When Nb2Co3Ag intermetallic (space group R-3m) (-1% [1-100] uniaxial strain) is calculated with DFT (PBE), the mean atomic volume is 14.2 Å^3/atom. We ran DFT-LDA on AgCuCr2Se4 (space group Cm) (+3% biaxial strain in the (001) plane, other dimensions held) and found that its magnetization M is 0.75 μ_B/atom.